DFT results

Within PBEsol on HSE06 geometries, a N-vacancy complex in diamond-cubic Ge (#227) (at the measured lattice, charge 0, spin 1/2, about Cs symmetry, nucleus: Ge with 3 Ge at 2.47 to 2.55 Å, 3.53 Å from the atom with the most spin, mean of 2 alike) (remark: probably depends on the cell's size; sensitive to the k-mesh; the isotropic part lacks core polarization) is found to have an isotropic ⁷³Ge hyperfine constant of -24.7 MHz and a ⁷³Ge dipolar hyperfine constant T (A∥ = a_iso + 2T) of -1.62 MHz.